## K2BaCeSe4 [P2/m]
r²SCAN + SOC results
spin splitting ΔE_VB: 0.00 meV
spin-splitting coefficient α_VB: 0.00 eV Å
conduction-band spin splitting: 0.00 meV
conduction-band spin-splitting coefficient α: 0.00 eV Å

## monoclinic Ca2Pt2Ga3Ge [Cm]
r²SCAN results
absorptive part of the interband relative permittivity at 0.5 eV: 45
absorptive part of the interband relative permittivity at 0.75 eV: 31
absorptive part of the interband relative permittivity at 1 eV: 30
absorptive part of the interband relative permittivity at 1.25 eV: 24
absorptive part of the interband relative permittivity at 1.5 eV: 19
absorptive part of the interband relative permittivity at 2 eV: 15

## pyrochlore-type Am2Zr2O7
r²SCAN results
valence band edge splitting ΔE_v between spin channels: 2.30 eV
opposite-spin conduction band edge above the CBM: 1.16 eV

## rhombohedral Ca4Pt3 [R-3m]
r²SCAN results
Fermi-level density of states: 0.35 per eV per atom

## rhombohedral Rb3NbPoSe3 [R3m]
r²SCAN + SOC results
spin splitting ΔE_VB: 0.00 meV
conduction-band spin splitting: 1 meV
conduction-band spin-splitting coefficient α: 0.06 eV Å

## monoclinic Zr3Ag2Ga4 [C2/m]
r²SCAN results
Fermi-level density of states: 0.43 per eV per atom

## W4Mo3 [C2/m]
r²SCAN results
mean Bader charge on tungsten atoms: -0.08 e
mean Bader charge on molybdenum atoms: 0.10 e

## orthorhombic YZnAl2 [Cmcm]
r²SCAN results
ρλ along the worst axis: 17.6 ×10⁻¹⁶ Ω m²